Ga3AlAs2Sb2 (P3m1), (11-20) surface, 8.4 Å film by DFT (PBE) -> surface energy per unit area 0.39 J/m^2
titanium vanadium oxide TiVO4 (Cmmm, no. 65), (100) surface, thickness t = 9.6 Å by DFT-LDA -> surface energy per unit area 0.96 J/m^2
(100)-oriented MnP-type PtGe surface, thickness t = 11.4 Å by DFT (PBE) (remark: doubtful: it includes the strain energy of another functional's geometry) -> surface energy per unit area 1.23 J/m^2
TiNiCu intermetallic (I4mm, no. 107), (110) surface, thickness t = 10.8 Å by SevenNet-l3i5 (machine-learned potential) -> surface energy per unit area 1.44 J/m^2
(010)-oriented CsGeBr2Cl surface (Cm, no. 8), thickness t = 8.0 Å by PET-MAD-S 1.6+D3(BJ) (machine-learned potential) -> surface energy per unit area 0.17 J/m^2
barium lanthanum niobium oxide Ba2LaNbO6 (C2/m, no. 12), (010) surface, thickness t = 9.1 Å by DFT (PBEsol) -> surface energy per unit area 1.14 J/m^2
HfNbCN (R3m), (11-20) surface, 6.4 Å film by DFT (r2SCAN) (remark: doubtful: it includes the strain energy of another functional's geometry) -> surface energy per unit area 3.11 J/m^2
(100)-oriented HfGeO4 surface (Cmmm, no. 65), thickness t = 6.6 Å by BLYP (remark: doubtful: it includes the strain energy of another functional's geometry) -> surface energy per unit area 0.45 J/m^2
HfTiC (R3m), (11-20) surface, 6.3 Å film by SevenNet-0 (machine-learned potential) -> surface energy per unit area 2.28 J/m^2
InAl2Sb3 (P3m1), (11-20) surface, 4.4 Å film by DFT (PBE) (remark: doubtful: it includes the strain energy of another functional's geometry) -> surface energy per unit area 0.37 J/m^2
(110)-oriented ZB GaAs surface, thickness t = 10.2 Å by PET-OMAD-S (machine-learned potential) -> surface energy per unit area 0.64 J/m^2; vs lab value: surface energy = 0.76 J/m² ((110) face, fracture surface energy)
lithium cobalt fluoride LiCoF4 (P2_1/c, no. 14), (010) surface, thickness t = 7.2 Å by DFT (r2SCAN) (remark: not the ground state) -> surface energy per unit area 0.64 J/m^2
(10-10)-oriented hexagonal CdTe surface, thickness t = 11.9 Å by DFT-LDA (remark: doubtful: it includes the strain energy of another functional's geometry) -> surface energy per unit area 0.32 J/m^2
Ag3PS4 (Pmn21), (100) surface, 3.8 Å film by MACE-MPA-0 (machine-learned potential) -> surface energy per unit area 0.33 J/m^2
sodium strontium calcium phosphide Na5SrCaP3 (I-4m2, no. 119), (100) surface, thickness t = 9.9 Å by SevenNet-l3i5 (machine-learned potential) -> surface energy per unit area 0.29 J/m^2
(010)-oriented InGaPAs surface (Pm, no. 6), thickness t = 6.1 Å by DFT (PBE) (remark: doubtful: it includes the strain energy of another functional's geometry) -> surface energy per unit area 0.61 J/m^2